detailed balance with unit sticking on optB88-vdW//rev-vdW-DF2 gives the cyclic adsorbate cyclo[CH₂CH₂CH₂CH₂CH₂CH₂] on a Mo(110) slab (remark: the same calculation in rev-vdW-DF2 missed its lab check on binding energies) a base-10 logarithm of the desorption rate constant in s⁻¹ at 200 °C of 7.6, a base-10 logarithm of the desorption rate constant in s⁻¹ at 300 °C of 8.9 and a base-10 logarithm of the desorption rate constant in s⁻¹ at 400 °C of 9.7.
r²SCAN + T-matrix and Boltzmann transport gives Na on Ga's site in zinc-blende GaAs (F-43m) (charge -2, no free-carrier scattering, 1e20 defects/cm³) (remark: this method missed its lab check on dopants that give free carriers; the defect's scattering is probably a little low) a phononic thermal conductivity k_ph at 200 K of 26.0 W/m·K, a phononic thermal conductivity k_ph at 400 K of 15.7 W/m·K and a phononic thermal conductivity k_ph at 600 K of 11.3 W/m·K.
transition-state theory on rev-vdW-DF2//r²SCAN+rVV10 predicts that the reaction Cl* + SiH3Cl → H* + SiH2Cl2 on Si(100) (2×1) reconstructed surface with every dimer atom capped by one Cl (1.18 nm² supercell, gas pressure 10 Pa) (remark: this method missed its lab check on sticking probabilities) has a log₁₀ of the net reaction rate per surface site (s⁻¹) at 150 °C, side reactions ignored of -14.7, a log₁₀ of the net reaction rate per surface site (s⁻¹) at 250 °C, side reactions ignored of -11.8, a log₁₀ of the net reaction rate per surface site (s⁻¹) at 350 °C, side reactions ignored of -9.8 and a log₁₀ of the net reaction rate per surface site (s⁻¹) at 450 °C, side reactions ignored of -8.3.
PBEsol on HSE06 geometries gives the Si vacancy (V_Si) in HfSiO₄ (I4₁/amd, #141) (charge -1, spin 1/2, about C1 symmetry, nucleus: O with 1 Si at 1.63 Å and 2 Hf at 2.14 to 2.22 Å, 2.65 Å from the atom with the most spin) (remark: the sign means little, as η is near 1) a ¹⁷O quadrupolar coupling constant C_Q of -2.30 MHz.
TASK gives a near-interfacial As DB backed by one Al and two Ga in the Al₂O₃/GaAs(001) heterostructure (As-terminated substrate) (site in GaAs, distance to interface 2 = 1.0 Å, lower (001) face with As termination, next to Al₂O₃) (remark: one site in one model; the same calculation in HSE06 failed its lab check on Si and SiC) an ε(+1/-1) − E_VBM, GaAs of 0.89 eV.
DFT-r2SCAN gives a Cu interstitial defect (Cuᵢ) in α-quartz SiO₂ (P3₂21, #154) (μ_tot(q = 0) = 1 μB, μ_tot(q = -1) = 0 μB, q = 0 in a metastable atomic configuration) (remark: one charge is never the lowest (negative U); such barriers missed their lab check, and real ones can be far lower) a classical thermal barrier for electron capture from the 1D configuration-coordinate model, starting charge state 0 of 2.00 eV, a Marcus barrier height for electron trapping at the defect with charge 0 of 1.45 eV, a classical hole-capture energy barrier from the crossing of the configuration-coordinate curves, initial charge -1 of 1.54 eV and a Marcus barrier for hole capture in charge state -1 of 0.83 eV.
PBE0-D3(BJ)//ωB97X-D3(BJ) predicts that the gas-phase dissociative ionization e⁻ + 4-ClC6H4NH2 → C6H4Cl⁺ (SMILES Clc1cc[c]cc1) + NH2 + 2 e⁻ (parent molecule: 4-chloroaniline) has a thermodynamic threshold energy at 0 K of 12.96 eV.
LAK + defect scattering theory gives the Hf self-interstitial (Hfᵢ) in Hf₂Si (I4/mcm, #140) (remark: not checked against measurements; another form has nearly the same energy) an isotropic average of the dilute-limit defect resistivity per at.% of 46.2 μΩ cm per at.%.
r²SCAN-D4//ωB97X-D3(BJ) gives the gas-phase dissociative electron attachment e⁻ + TeCl(OMe) → TeCl⁻ + OCH3 (remark: not checked against measurements) a thermodynamic threshold energy at 0 K of -0.19 eV.
PBE0-D3(BJ)/SMD//B3LYP-D4 predicts that the oxidative reaction of the HO₂⁻ ion with the Ge–Ge linkage of Ge(OH)₃–GeH₃ (a molecular model of germanium) in aqueous medium (explicit solvation by 3 extra waters, 1 molar etchant, oxidation in more than one elementary step) (remark: this method missed its lab check; the change with temperature is unreliable; ωB97M-V's barriers for Ge and SiGe are far above those from measured etch rates) has a log10 k (Eyring, per bond, k in s⁻¹, 80 °C, 1 M etchant) of 2.5.
r²SCAN+rVV10 predicts that an α-PbO₂-type TiO₂ supercell (8 formula units) containing 1 Si on the Ti sublattice (no external stress) (remark: this method missed its lab check; these methods wrongly put other TiO2 phases below rutile; the α-PbO2-type cell's phonons weren't tested) has a total energy with respect to the rutile phase of -27.9 meV per formula unit.
B2GP-PLYP-D3(BJ)//ωB97X-D3(BJ) predicts that the gas-phase dissociative electron attachment e⁻ + CuCp(NH3) → Cu(NH3)⁻ + Cp (remark: not checked against measurements) has a thermodynamic threshold energy at 0 K of 3.05 eV.
PBE0-D3(BJ)//ωB97X-D3(BJ) gives Cl-atom loss on electron ionization of gaseous SiFClBrI (products: SiFBrI⁺ + Cl + 2 e⁻) (remark: not checked against measurements) a thermodynamic threshold energy at 0 K of 12.31 eV.
DFT-r2SCAN predicts that interstitial F in CuAu-ordered GaAlAs2 (P-4m2) (an ordered alloy) has a net atomic charge of F from Bader analysis, defect charge state +1 of -0.86 e and a net atomic charge of F from Bader analysis, defect charge state -1 of -0.98 e.
DFT-r2SCAN gives Mo at the [12̄10](202̄1) STGB in hcp Ru (tilt axis [12̄10], boundary plane (202̄1)) (0.72 nm² per solute atom) (remark: only its sign was checked against measurements; the host has moments that may be an artifact) a change in Griffith work of interfacial separation per solute atom (Rice-Wang, negative if embrittling), solute at the energetically preferred site on either fracture surface of -0.18 eV and a ΔW_sep per unit area with the solute on its preferred fracture surface, at the most stable site of -0.04 J m⁻².
LAK on r²SCAN geometries predicts that an O atom (bonded to 2 Ga and 2 Zn; 3.95 Å from the defect) at interstitial H (charge -1; as a hydroxyl; nearest metals Ga at 2.2 Å, Ga at 2.3 Å, Ga at 2.6 Å, Zn at 2.7 Å and Ga at 2.8 Å) in amorphous InGaZnO₄ quenched at 270 K/ps (remark: such values missed their lab check; a learned potential made the glass; metals trap two of the electrons, and in HSE06 such forms are almost never as stable as charge +1; includes a lasting rearrangement of the glass) has a ¹⁷O quadrupolar coupling constant C_Q of 2.52 MHz.
PBEsol on HSE06 geometries predicts that the model's 31 Si atoms bonded to three Si and one Ge in the Si0.75Ge0.25 in a stack of nitrided SiO2 on Si0.75Ge0.25(110) strained to Si (remark: atoms' shifts narrowly missed their lab check; one small model of the interface; the frozen core made Si's shifts 12% too large in test molecules) has an average initial-state binding-energy shift ΔE_B of the Si 2p level from its mean in the interior of the Si₀.₇₅Ge₀.₂₅ of -0.01 eV, a lowest initial-state shift ΔE_B of the Si 2p level relative to its mean in the interior of the Si₀.₇₅Ge₀.₂₅ of -0.19 eV and a highest initial-state Si 2p core-level shift with respect to the mean in the Si₀.₇₅Ge₀.₂₅ interior of 0.15 eV.
r²SCAN+rVV10 + SOC predicts that a vacancy of Pd in free-standing monolayer PdSe2 (pentagonal) (remark: such values missed their lab check) has a donor level (1+/0) above E_v of -0.31 eV, a donor level (1+/0) below E_c of 1.91 eV, a (+1/0) transition level referenced to vacuum of -5.92 eV, an acceptor level (0/1-) above E_v of 0.99 eV, an acceptor level (0/1-) below E_c of 0.61 eV and a (0/-1) transition level referenced to vacuum of -4.62 eV.
r²SCAN on r²SCAN+rVV10 geometries predicts that intact adsorbed Hf(NMe2)4 on clean Al(111) surface (adsorption density 0.91 nm⁻²) has a WF after adsorption of 2.87 eV.
r²SCAN+rVV10 predicts that one Ne atom in non-crystalline SiC hydrogenated to 42 at.% H (cell formula Si₄₀C₄₄H₆₀) (at the transition state in the bottleneck of one simulation cell, centered 1.37 Å from the nearest atom of the unperturbed glass, shortest contact Ne···H 2.03 Å) (remark: the glass is a bond-switching model) has a net Bader charge of the neon atom of -0.04 e, a greatest distance moved by any atom of the glass of 1.05 Å and a strain energy of the glass network of 0.14 eV.
rev-vdW-DF2//r²SCAN+rVV10 gives the etch step *NbO + *F → NbOF(g) (the Nb is an adatom, and takes F from the terrace) on Nb(110) with 7.3 F per nm² on its terrace (1.23 nm² cell) (remark: not checked against measurements; its electronic state is in doubt) a ΔE_rxn before desorption of the products of -0.02 eV and an energy of reaction forming the adsorbed product, lowest-energy structure found of -0.32 eV.
r²SCAN+rVV10 predicts that an unsupported 6-cation-layer ZrO₂ (100) slab cleaved from the monoclinic P21/c phase (H₂O coverage of 1 per 28 Å² on each side) (remark: not checked against measurements) has an average bond length of 2-fold coordinated surface O of 1.98 Å, a Bader partial charge averaged over surface oxygen atoms bridging 2 cations of -1.22 e, an average bond length of 4-fold coordinated surface O of 2.23 Å, a Bader partial charge averaged over surface oxygen atoms bridging 4 cations of -1.37 e, an average bond length d_avg between surface OH and its 1 coordinating cation of 2.05 Å and an average net charge from Bader analysis of surface OH coordinated to 1 metal center of -0.66 e.
optB88-vdW//rev-vdW-DF2 gives the elementary step CH₃CH₂CH₂CH₃* → CH₃CH₂CH₂CH₂* + H* at the N/Ti-terminated (100) surface of TiN (remark: the same calculation in rev-vdW-DF2 missed its lab check) an energy barrier for the surface reaction from the adsorbed initial state of 1.56 eV and a transition-state energy referenced to the vapor-phase reactant of 1.01 eV.
r²SCAN+rVV10 gives C on B's site in h-BN (P63/mmc) a no. of unpaired e⁻ (charge +1) of 0.0, a no. of unpaired e⁻ (charge 0) of 1, a no. of unpaired e⁻ (charge -1) of 0.0 and a C local moment for q = 0 (PAW sphere) of 0.39 Bohr magnetons.
r²SCAN on r²SCAN+rVV10 geometries predicts that a C atom (in C12H14Hf; bonded to 3 C and Hf; C-C 1.41 to 1.49 Å, C-Hf 2.61 Å) of the adsorbed product of the step O-H* + O-Hf(MeCp)2(OMe)* → (O)2Hf(MeCp)2* + MeOH (earlier: Hf(MeCp)2Me(OMe) binds at O-H and loses Me as CH4) on hydroxylated m-HfO₂(1̄11) slab with 2.3 singly coordinated and 2.3 bridge-bonded OH groups per nm² of surface (adsorption density 0.76 nm⁻²) (remark: the product may have lower forms) has a C Bader charge (ground state) of -0.20 e, a Bader charge of C with the core hole (hole charge included) of -1.23 e and an adsorbate's uptake of Bader electrons in response to core ionisation (overstates the charge transfer) of 0.18.
CCSD(T)//PBE0-D3(BJ) gives the gas-phase reaction HCHO → HCO + H (remark: not checked against measurements) a Δ_rH(298 K) of 368.1 kJ/mol.
r²SCAN ΔSCF gives C on Si's site next to a vacancy of N in beta-Si3N4 (P63/m) (charge -1, on the N site with 3 Si at 1.73 to 1.74 Å, atom: C with 3 N at 1.55 to 1.56 Å, part of the defect) (remark: such values missed their lab check) a C 1s core-level binding energy shift relative to substitutional C on the Si site in charge state 0 of -4.41 eV, a C 1s initial-state CLS vs. C_Si (q = 0) of -4.06 eV and a final-state contribution to the C 1s core-level shift relative to C on the Si site in charge state 0 of -0.35 eV.
scalar-relativistic r²SCAN gives a pair of neutral Sc and Bi atoms in vacuum (lowest-energy state found, zero impact parameter, as a function of c.m. collision energy) (remark: not checked against measurements; lacks spin-orbit coupling, which matters here) a turning-point distance for a collision energy of 1 eV of 2.067 Å, a turning-point distance for a collision energy of 3 eV of 1.964 Å, a turning-point distance for a collision energy of 10 eV of 1.757 Å, a turning-point distance for a collision energy of 30 eV of 1.492 Å and a turning-point distance for a collision energy of 100 eV of 1.181 Å.
r²SCAN+rVV10 gives a C atom (in C5H5Ru; bonded to H, 2 C and Ru; one of 5 alike) of the adsorbed product of the step RuCp2 → Ru(C5H5)* + C5H5* on (2×2)-O_fcc/Ir(111) at θ_O = 0.25 (adsorption density 0.98 nm⁻²) (remark: the product may have lower forms) a d_C-H of 1.08 Å, a d_C-C of 1.43 Å, a d_C-Ru of 2.20 Å and a height relative to the topmost heavy atom of the surface before adsorption of 3.0 Å.
PBEsol + Boltzmann transport predicts that fcc Cu(111) with an ordered (1×1) O monolayer (primitive surface unit cell) (remark: the same calculation in r2SCAN missed its lab check; the layer's order was imposed; the layer has no moiré or disorder to scatter from) has a complement of the specularity parameter, 1 - p (0 for specular scattering) of 0.199 and a Δρ·d per surface, thick-film limit of 2.30 μΩ cm nm.
r²SCAN+rVV10 gives a (001)-oriented SrRuO₃/P4mm-BaTiO₃/SrRuO₃ heterostructure with SrO-terminated electrodes under short-circuit boundary conditions (17 cation planes thick, ending in TiO2, cubic perovskite SrRuO3 strained to fit the film, abrupt single-domain model, with Zr in place of all the outermost cations at its top interface, polarized toward the top interface) (remark: the same calculation in HSE06 missed its lab check) an n-type Schottky barrier with polarisation pointing away from the interface of 1.21 eV, an n-type SBH (polarization into the interface) of 0.68 eV, an E_F − E_V at the interface that the polarisation points away from of 1.00 eV and a hole injection barrier at the electrode to which the polarization points of 1.53 eV.
RPBE//r²SCAN+rVV10 predicts that the reaction O-H* + MoOF4 → O-MoOF3* + HF on disordered RuO₂/Ru(0001) with 3.8 OH nm⁻², a stand-in for ruthenium's native oxide (1.57 nm² supercell) (remark: not checked against measurements; its electronic state is in doubt; one patch of a glass that a learned potential made) has an energy change of reaction from isolated reactants to adsorbed products of 0.10 eV, an energy of the separated products relative to the separated reactants of 0.23 eV, a reaction energy between isolated reactants and isolated products, surface annealed of 0.03 eV and a reaction energy for desorption of the gaseous product of 0.13 eV.